| Compound | Space group | Functional | Result |
|---|---|---|---|
| Ca2ReRh3 | R-3m | SevenNet-0 (machine-learned potential) | shear modulus (Hill average) 28.06 GPa; Young's modulus (Hill average) 78.64 GPa; elastic constant C11 158.8 GPa; elastic constant C12 101.1 GPa; elastic constant C13 117.6 GPa; elastic constant C33 236.3 GPa |
| Ti2FeCo | P4/mmm | SevenNet-l3i5 (machine-learned potential) | shear modulus (Hill average) 43.20 GPa; Young's modulus (Hill average) 120.1 GPa; elastic constant C11 260.6 GPa; elastic constant C12 141.6 GPa; elastic constant C13 144.7 GPa; elastic constant C33 261.2 GPa |
| AuRh7 | Fm-3m | PET-MAD-S 1.6 (machine-learned potential) | shear modulus (Hill average) 118.3 GPa; Young's modulus (Hill average) 303.1 GPa; elastic constant C11 343.9 GPa; elastic constant C12 173.4 GPa; elastic constant C44 147.4 GPa; Poisson's ratio (Hill average) 0.281 |
| NiIn4 | Im-3m | PET-OMat-S (machine-learned potential) | shear modulus (Hill average) 17.86 GPa; Young's modulus (Hill average) 48.31 GPa; elastic constant C11 98.66 GPa; elastic constant C12 32.63 GPa; elastic constant C44 11.53 GPa; Poisson's ratio (Hill average) 0.353 |